Calculated properties

We ran DFT-r2SCAN on monoclinic Sr12SiGe3O4 [Pm, No. 6] and found that its mean electron mass is 0.19 electron masses.
We ran DFT-PBEsol on the Hg_{Cu} defect in monoclinic Cu2ZnSiS2Se2 [C2, No. 5] (substituted fraction x = 1/8) and found that its lattice constant a is 11.99 Å, its lattice constant b is 5.407 Å, its lattice constant c is 5.417 Å, its mean distance from the doped site to its 4 nearest neighbours is 2.582 Å and its change in volume per atom is 3.480 %.
We ran DFT-HSE06 on the Ti_{Zr} defect (next to 3 C and 3 N) in monoclinic Hf5Zr2C3N4 [Cm, No. 8] (substituted fraction x = 1/6) and found that its density of states within about 0.4 eV of the Fermi level is 0.204 states/eV per atom.
We ran PET-MAD-S 1.6 (machine-learned potential) on tetragonal HfNb2Mo [P4/mmm, No. 123] and found that its volume is 18.5 Å³ per atom.
We ran PBEsol+DMFT on monoclinic Tl2RuCl2Br4 [C2/m, No. 12] and found that its largest lasting moment of a d shell in the paramagnet is 1.709 μB and its largest instantaneous moment of a d shell is 2.113 μB.
When the (101) surface of scheelite LuVO4 (t_film = 9.0 Å) is calculated with DFT-PBEsol, the ionization potential is 6.24 eV.
We ran DFT-HSE06 on Ga substituting for Zn (9-fold site) in LaRh2Zn5 [Immm] (1 in 20) and found that its substitution energy is -0.43 eV.
We ran vdW-DF2 on Sc3AgZn8 [P3m1] and found that its density of states within about 0.4 eV of the Fermi level is 0.661 states/eV per atom.
We ran PET-OMat-S (machine-learned potential) on La8GeSe4S3 [R-3m] and found that its elastic constant C44 is 53.66 GPa and its Poisson's ratio (Hill average) is 0.292.
We ran DFT-HSE06 on monoclinic Ti3Pt2Ni [P21/m, No. 11] and found that its density of states within about 0.4 eV of the Fermi level is 0.538 states/eV per atom.
We ran DFT (LDA) on the (11-20) surface of rhombohedral CsO3Cl [R3m, No. 160] (t_film = 6.3 Å) (remark: doubtful: it includes the strain energy of another functional's geometry) and found that its surface energy is 0.22 J/m².
We ran DFT-PBEsol on tetragonal Cd2SnSe4 [I-4, No. 82] and found that its volume is 27.7 Å³ per atom.
We ran mBEEF on cubic CdHg3S4 [P-43m, No. 215] and found that its calculated band gap is 0.35 eV.
We ran r2SCAN+SOC on the neutral v_{N} defect (site 1 of 2) in monoclinic Al5N4As [Cm, No. 8] (supercell of 30 atoms) and found that its density of states within about 0.4 eV of the Fermi level is 0.088 states/eV per atom.
When the (11-20) surface of rhombohedral ScInSe2 [R-3m, No. 166] (t_film = 5.8 Å) is calculated with DFT (LDA) (remark: doubtful: it includes the strain energy of another functional's geometry), the surface energy is 0.83 J/m².
When CaCu3SiGe3O12 [R-3] is calculated with DFT-HSE06, the net moment is 0.15 μB per atom.
When TaAu5 [C2/m] is calculated with EAM (force field) (remark: doubtful: it relaxed to a cell whose proportions differ from the given one's by over 8%), the shear modulus (Hill average) is 16.77 GPa, the Young's modulus (Hill average) is 48.48 GPa, the Poisson's ratio (Hill average) is 0.445, the longitudinal speed of sound in a polycrystal is 3.027 km/s, the transverse speed of sound in a polycrystal is 0.952 km/s and the elastic Debye temperature is 124.5 K.
When the (010) surface of orthorhombic ZnInNO [Pmc21, No. 26] (t_film = 17.4 Å) is calculated with DFT-HSE06, the calculated band gap is 1.00 eV.
When the (001) surface of Au4Ag3In2 [C2/m] (8.4 Å film) is calculated with rev-vdW-DF2 (remark: doubtful: it includes the strain energy of another functional's geometry), the surface energy is 1.11 J/m².
When the Cd_{Zn} defect (site 4 of 5) in trigonal ZnO [P3m1, No. 156] (substituted fraction x = 1/15) is calculated with r2SCAN+D3(BJ)-ATM, the substitution energy is 1.11 eV.
When the Na_{In} defect in zincblende InP (substituted fraction x = 1/16) is calculated with r2SCAN-L (remark: doubtful: the moment doesn't fit the electron count, so bands are partly filled on this k-mesh), the net spin moment of the cell is 0.889 μB and the largest spin moment on one atom is 0.074 μB.
We ran DFT-r2SCAN on the Nb_{V} defect in tetragonal ZrV2B2 [I4/mmm, No. 139] (substituted fraction x = 1/10) and found that its substitution energy is 0.68 eV.
When rhombohedral Rh4Ni [R-3m, No. 166] is calculated with DFT-PBEsol (remark: without LO-TO splitting), the top optical phonon is 272 cm⁻¹.
When the Cu_{Au} defect (4-fold site) in orthorhombic La2PdAu3Ge4 [C222, No. 21] (substituted fraction x = 1/9) is calculated with DFT-r2SCAN (remark: doubtful: it includes the strain energy of another functional's geometry), the substitution energy is 0.24 eV.